DFT results

Within GGA-PBEsol, GaFeN2 in P-4m2, #115 (remark: doubtful: the cell and its end members may not have kept one structure) is found to have a formation energy referenced to the F-43m phases of GaN and FeN of 333.6 meV/atom.